Simulation summary

Formula; Case; Functional; Remark; Result
interstitial W in amorphous Ta2N; geometry-optimized from the largest cavities, site average; PBEsol on r2SCAN geometries; "the same calculation in r2SCAN missed its lab check; a learned potential made the glass; the glass settled further at some sites; a lower path may be missing; an estimate, as the glass settled further at some sites; single hops understate the barrier to diffusion"; solution energy at the transition state of the lowest-barrier hop (bulk W reference) 2.55 eV
interstitial Sb in amorphous Ta40W35Si25; geometry-optimized from the largest cavities, site average; r2SCAN meta-GGA; "this method missed its lab check; a learned potential made the glass; an estimate, as the glass settled further at some sites; single hops understate the barrier to diffusion"; solution energy at the transition state of the lowest-barrier hop (bulk Sb reference) 3.72 eV
an extra Sb atom in amorphous Ta36Si14N50; relaxed from the largest voids, mean over sites; RPBE on r2SCAN geometries; "the same calculation in r2SCAN missed its lab check; a learned potential made the glass; the glass settled further at some sites; an estimate, as the glass settled further at some sites; other atoms move most in some hops; single hops understate the barrier to diffusion"; solution energy at the transition state of the lowest-barrier hop (bulk Sb reference) 3.99 eV
interstitial Cu in amorphous TiN; geometry-optimized from the largest cavities, site average; PBEsol on r2SCAN geometries; "the same calculation in r2SCAN missed its lab check; a learned potential made the glass; an estimate, as the glass settled further at some sites; single hops understate the barrier to diffusion"; solution energy at the transition state of the lowest-barrier hop (bulk Cu reference) 2.28 eV
an extra In atom in amorphous Ta4N5; relaxed from the largest voids, mean over sites; RPBE on r2SCAN geometries; "the same calculation in r2SCAN missed its lab check; a learned potential made the glass; other atoms move most in some hops; an estimate, as the glass settled further at some sites; single hops understate the barrier to diffusion"; solution energy at the transition state of the lowest-barrier hop (bulk In reference) 3.65 eV
interstitial La in amorphous Ta36Si14N50; geometry-optimized from the largest cavities, site average; r2SCAN meta-GGA; "this method missed its lab check; a learned potential made the glass; other atoms move most in some hops; the glass settled further at some sites; an estimate, as the glass settled further at some sites; single hops understate the barrier to diffusion"; solution energy at the transition state of the lowest-barrier hop (bulk La reference) 2.04 eV
an extra Ta atom in amorphous Ta36Si14N50; relaxed from the largest voids, mean over sites; r2SCAN meta-GGA; "this method missed its lab check; a learned potential made the glass; an estimate, as the glass settled further at some sites; the glass settled further at some sites; other atoms move most in some hops; single hops understate the barrier to diffusion"; solution energy at the transition state of the lowest-barrier hop (bulk Ta reference) 1.95 eV
an extra Zr atom in amorphous TaC; relaxed from the largest voids, mean over sites; RPBE on r2SCAN geometries; "the same calculation in r2SCAN missed its lab check; a learned potential made the glass; an estimate, as the glass settled further at some sites; the glass settled further at some sites; single hops understate the barrier to diffusion"; solution energy at the transition state of the lowest-barrier hop (bulk Zr reference) 0.75 eV
interstitial Ti in amorphous Pd80Si20; geometry-optimized from the largest cavities, site average; PBEsol on r2SCAN geometries; "not checked against measurements; a learned potential made the glass; other atoms move most in some hops"; solution energy at the transition state of the lowest-barrier hop (bulk Ti reference) -0.45 eV
interstitial Mo in amorphous Ru46W28N26; geometry-optimized from the largest cavities, site average; PBEsol on r2SCAN geometries; "the same calculation in r2SCAN missed its lab check; a learned potential made the glass; other atoms move most in some hops; some hops don't start from their lowest state; an estimate, as the glass settled further at some sites; single hops understate the barrier to diffusion"; solution energy at the transition state of the lowest-barrier hop (bulk Mo reference) 1.26 eV
an extra Ge atom in amorphous TiB2; relaxed from the largest voids, mean over sites; r2SCAN meta-GGA; "this method missed its lab check; a learned potential made the glass; other atoms move most in some hops; the glass settled further at some sites; an estimate, as the glass settled further at some sites; some hops end in hardly any well; some hops don't start from their lowest state; single hops understate the barrier to diffusion"; solution energy at the transition state of the lowest-barrier hop (bulk Ge reference) 2.98 eV